First-principles data

| Compound | Symmetry | Case | Functional | Remark | ¹⁷⁷Hf isotropic hyperfine parameter a_iso [MHz] | Axial part (A∥ − A_iso)/2 of the ¹⁷⁷Hf hyperfine tensor [MHz] |
|---|---|---|---|---|---|---|
| polar orthorhombic HfO2 | Pca21 | titanium replacing hafnium, charge -1, spin 1/2, about C1 symmetry, nucleus: Hf with 7 O at 2.05 to 2.27 Å, 3.54 Å from the atom with the most spin | DD-PBE0 on HSE06 geometries | hardly checked against measurements for such a metal; the electron may be partly the host's own; the isotropic part lacks core polarization | 4.89 | 0.20 |
| ordered Hf0.5Zr0.5O2 | Pc | aluminum–scandium complex (Al_Hf–Sc_Hf), polar orthorhombic phase, Hf and Zr in alternate (001) planes, charge -1, spin 1/2, about C1 symmetry, nucleus: Hf with 7 O at 2.03 to 2.31 Å, 4.81 Å from the atom with the most spin | PBEsol on HSE06 geometries | this charge is never the stable one; the isotropic part lacks core polarization | 3.23 | 0.75 |